With r2SCAN+rVV10, we obtain for At2Ge in #164 a nearest neighbours (Ge–At) of 3.08 Å.
Calculations on BaCuP in P63/mmc with r2SCAN meta-GGA yield a nearest neighbours (Cu–P) of 2.42 Å and a nearest neighbours (Ba–Cu) of 3.34 Å.